First-principles data

At the r²SCAN level, an O atom (of a hydroxyl; neighbours Ga at 2.00 Å (which has 5 O), In at 2.17 Å (6 O); H at 0.987 Å; 0.99 Å from the defect) at interstitial H (charge -1; as a hydroxyl; nearest metals Ga at 2.4 Å, In at 2.5 Å, In at 2.8 Å, In at 3.2 Å and Zn at 3.3 Å) in amorphous InGaZnO4 (cooled at 3 K/ps) (remark: such values missed their lab check; a learned potential made the glass; it may ionize in a larger cell; metals trap two of the electrons, and in HSE06 such forms are almost never as stable as charge +1; includes a lasting rearrangement of the glass; the sign means little, as η is near 1) shows a ¹⁷O QCC (C_Q) of 5.06 MHz and a quadrupolar asymmetry parameter η_Q of 0.97.